Simulation summary

Q: What does HSE06+D3(BJ)//r²SCAN+rVV10 give for bare InP(110) (remark: a thin slab's edges, which may be those of its other face)?
A: The valence band maximum relative to the vacuum level is -5.60 eV and the conduction band minimum relative to the vacuum level is -3.91 eV.

Task: estimate the HSE06+D3(BJ)//r²SCAN+rVV10 result for monolayer WSe2 under 3% of biaxial tension (remark: a thin slab's edges, which may be those of its other face).
Answer: valence band maximum relative to the vacuum level -5.61 eV and conduction band minimum relative to the vacuum level -3.97 eV

Q: What does r²SCAN+rVV10 give for bare Si(100), with buckled dimers (p(2×2)) (remark: a thin slab's edges, which may be those of its other face)?
A: The valence band maximum relative to the vacuum level is -5.36 eV.